First-principles data

monoclinic hafnium oxide, pair made of an yttrium-for-hafnium substitution and an yttrium-for-hafnium substitution, charge -1, spin 1/2, about C1 symmetry, nucleus: Hf with 7 O at 2.05 to 2.21 Å, 2.09 Å from the atom with the most spin; DD-PBE0 on HSE06 geometries (remark: a lower, rearranged state exists; the isotropic part lacks core polarization); ¹⁷⁷Hf isotropic hyperfine parameter a_iso: -21.4 MHz; axial part (A∥ − A_iso)/2 of the ¹⁷⁷Hf hyperfine tensor: -0.77 MHz